First-principles data

1. InMnI3 (space group C2/m), (110) surface, 8.5 Å film: optB88-vdW (remark: not the ground state) E_vac − E_VBM 5.7 eV
2. silver tricyanomethanide (space group Ima2), isolated sheet, 1 layer: LDA E_vac − E_VBM 6.1 eV
3. WMoAl2N4 (space group P3m1), (11-20) surface, 6.0 Å film: HISS E_vac − E_VBM 4.4 eV
4. GaAl3P2As2(11-20) surface (space group P3m1), 5.9 Å film: r²SCAN+rVV10 E_vac − E_VBM 5.8 eV